{"formula": "B dopant occupying Si site 1 in the amorphous Ti0.50Si0.50 contact film on Si (wide sample 4, neighboring atoms: 2 Ti and 4 Si)", "xc": "r2SCAN (VASP, relaxed, k points: 3)", "E_seg relative to the bulk [eV]": -1.08, "Φ_Bn shift [eV]": -0.006, "volume change on adding the dopant [Å3]": -9.01}
{"formula": "platinum jump along the Si²⁺–O–Si⁴⁺ bridge at the +2.0% strained SiO2/Si(110) interface (model D, across 30, Si–O–Si angle of 163°)", "xc": "HSE06 (CP2K, on relaxed structures)", "form. energy w.r.t. the atom in c-Si [eV]": 2.02}
{"formula": "Rh Σ27(115) GB with P segregated to interstitial position 1", "xc": "PET-MAD (a learned potential)", "E_seg per defect [eV]": -1.86, "excess volume per unit grain boundary area [Å]": 0.692}
{"formula": "a Σ3(112) grain boundary in Mo with S for its roomy atom", "xc": "PET-MAD (a learned potential)", "E_seg per defect [eV]": -1.03, "grain boundary energy (GBE) [J m-2]": -0.77, "excess volume per unit grain boundary area [Å]": 0.910}
{"formula": "a Σ5(310) grain boundary in Mo with O in hole 1", "xc": "r2SCAN (our DFT code, on a learned potential's structure, cutoff ev: 520, mesh ang: 32, transmission mesh ang: 130)", "specific resistance AR [fΩ m²]": 1.017}
{"formula": "Sn for Si in plane 4 (site 3, with 4 Si as neighbours) at a contact of amorphous Ni0.50Si0.50 on Si, sample 4", "xc": "r2SCAN (VASP, unrelaxed, k points: 4, spin orbit: False)", "E_seg relative to the bulk [eV]": -0.07, "Φ_Bn shift [eV]": -0.012}
{"formula": "a-Ti0.50(Si,Ge)0.50/Si0.5Ge0.5 interface model 10 with In_Ge in plane 3 (site 3, first shell of 2 Ge and 2 Si)", "xc": "HSE06 + spin-orbit coupling", "E_seg relative to the bulk [eV]": -0.67, "Φ_Bn shift [eV]": 0.300}
{"formula": "insertion BF + H3Ge–OH → H3Ge–BF–OH", "xc": "r2SCAN (PySCF, basis: jun-cc-pV(Q+d)Z)", "insertion barrier ΔE‡ [kJ mol⁻¹]": -3.60}
{"formula": "Ge jump along Si(0)–C–O with C in place of Si(II) at the SiO2/Si(001) interface (model B, entry 12, d(Si–Si) = 2.34 Å, θ(Si–O–Si) = 138°, strain ε = +4.0%)", "xc": "HSE06", "form. energy w.r.t. the atom in c-Si [eV]": 2.79, "site energy difference (final site minus initial site) [eV]": -2.93}
{"formula": "P substituting for Si in plane 3 (site 1, 4 Si neighbors) at the a-Pt0.50Si0.50/Si interface, sample 3", "xc": "r2SCAN (our DFT code, on VASP's structure)", "E_seg relative to the bulk [eV]": -0.94, "Φ_Bn shift [eV]": -0.578}
{"formula": "silicon migration pathway O–Si(IV)–O at the interface between (110) silicon and SiO2 (model A, around site 27, 143° and 151° Si–O–Si angles)", "xc": "HSE06", "site energy difference (final site minus initial site) [eV]": -1.28}
{"formula": "F2(H3SiO)Si-SiF3 splitting off SiF2", "xc": "CCSD(T) at the basis limit", "E_a [eV]": 2.074, "energy of reaction [eV]": 1.127}